Hf3VAl2C2 (P3m1) by HSE06 (remark: doubtful: it includes the strain energy of another functional's geometry) -> ΔH_f -0.68 eV atom⁻¹
CeNiSi4 (Cmcm, #63) by HSE06 -> ΔH_f -0.46 eV atom⁻¹
NiS6F2 (P-1) by r²SCAN+rVV10 (remark: doubtful: it includes the strain energy of another functional's geometry) -> ΔH_f -0.62 eV atom⁻¹
LaGd5PtMg2 (Amm2, #38) by PBEsol -> ΔH_f -0.27 eV atom⁻¹
VTeSe4 (C2/m) by HSE06+D3(BJ) (remark: doubtful: it includes the strain energy of another functional's geometry) -> ΔH_f -0.36 eV atom⁻¹
PdIn2 (Fddd, #70) by r2SCAN -> ΔH_f -0.45 eV atom⁻¹
Ag2HgSiSe4 (Pmn21, #31) by PBEsol+D3(BJ) (remark: doubtful: it includes the strain energy of another functional's geometry) -> ΔH_f -0.12 eV atom⁻¹
CuAlTeS (P-4, #81) by r²SCAN-L (remark: doubtful: it includes the strain energy of another functional's geometry) -> ΔH_f -0.62 eV atom⁻¹
Zr2NiP2 (P63/mmc, #194) by PBEsol -> ΔH_f -1.41 eV atom⁻¹
Hf2ZrO (C2, #5) by MACE-MPA-0 (machine-learned potential) -> ΔH_f -1.44 eV atom⁻¹
ordered ZnSe0.5Te0.375S0.125 (R3m, #160) by HSE06 -> ΔH_f -0.75 eV atom⁻¹
Sc2AgGa2 (C2/m, #12) by HSE06 (remark: doubtful: it includes the strain energy of another functional's geometry) -> ΔH_f -0.54 eV atom⁻¹
CaC12 (P6/mmm, #191), 2D slab, 1 layer by SCAN+rVV10 (remark: doubtful: it includes the strain energy of another functional's geometry) -> ΔH_f -0.05 eV atom⁻¹
ScAlTa2O8 (Cmmm) by MACE-MPA-0 (machine-learned potential) -> ΔH_f -3.18 eV atom⁻¹
Au2Cu13 (P-1, #2) by BEEF-vdW (remark: doubtful: it includes the strain energy of another functional's geometry) -> ΔH_f 0.02 eV atom⁻¹
Zr2InGa2 (P4/mbm, #127) by vdW-DF3-opt2 (remark: doubtful: it includes the strain energy of another functional's geometry) -> ΔH_f -0.50 eV atom⁻¹
BaSrNiMoO6 (F-43m, #216) by PBEsol -> ΔH_f -2.32 eV atom⁻¹
Zr2TiFe2Cu (I4/mmm) by MS2 (remark: doubtful: it includes the strain energy of another functional's geometry) -> ΔH_f -0.21 eV atom⁻¹
Ti3Au4 (I4/mmm, #139) by r2SCAN -> ΔH_f -0.48 eV atom⁻¹
Pb3GeSe4 (Pm, #6) by r²SCAN+rVV10 -> ΔH_f -0.37 eV atom⁻¹
ZrTe2 (R-3m), sheet, 1 layer by HSE06+D3(BJ) (remark: doubtful: it includes the strain energy of another functional's geometry) -> ΔH_f -0.83 eV atom⁻¹
BaMg3 (P63/mmc, #194) by HSE06 (remark: doubtful: it includes the strain energy of another functional's geometry) -> ΔH_f 0.01 eV atom⁻¹
Te5S (P1, #1) by LDA -> ΔH_f 0.02 eV atom⁻¹
NbRhPt3 (Cmcm, #63) by r2SCAN -> ΔH_f -0.59 eV atom⁻¹
ScIBr (P21/m, #11) by r2SCAN (remark: doubtful: it includes the strain energy of another functional's geometry) -> ΔH_f -1.64 eV atom⁻¹
ordered LaAl0.75In0.25Se2 (Cm, #8) by HSE06 -> ΔH_f -1.56 eV atom⁻¹
Pd3Ni5 (R-3m) by LDA (remark: doubtful: it includes the strain energy of another functional's geometry) -> ΔH_f 0.10 eV atom⁻¹
Ti2CoIn (C2/m, #12) by r2SCAN -> ΔH_f -0.26 eV atom⁻¹
ZrTe3 (P21/m, #11) by r²SCAN+D3(BJ) -> ΔH_f -0.84 eV atom⁻¹
Hf2TiSe6 (P-31m) by optB86b-vdW (remark: doubtful: it includes the strain energy of another functional's geometry) -> ΔH_f -1.27 eV atom⁻¹
Ag5SnSe6 (C2/m, #12) by LDA (remark: doubtful: it includes the strain energy of another functional's geometry) -> ΔH_f -0.09 eV atom⁻¹
LaPtGa2 (Cmcm) by r2SCAN -> ΔH_f -1.02 eV atom⁻¹